Be-doped rock-salt ZnO (4 Be replacing Zn in 16 formula units), SQS, no configurational averaging, zero stress, space group: P1, pseudocubic axes: a ≤ b ≤ c by r2SCAN+rVV10 (remark: not checked against measurements; the rock-salt cell is probably only metastable; the rock-salt cell is far from its ideal form; functionals give different forms of the rock-salt cell; includes local shifts around the defects) → mean polar displacement Δ_Zn along a 0.040 Å, b component of the average Zn polar displacement 0.075 Å, mean polar displacement Δ_Zn along c 0.192 Å, ionic polarization P_ion (nominal charges) 22.6 μC/cm2